Simulation summary

1. AlBiO$_3$ [R$\bar{3}$, No. 148], biaxial ε$_∥$ = -1.2%, (0001) plane: HSE06@PBE calculated band gap 4.06 eV
2. rock salt germanium carbide: revTPSS density of states within about 0.2 eV of the Fermi level 0.416 states/eV per atom, mean Fermi velocity 7.011 10⁵ m/s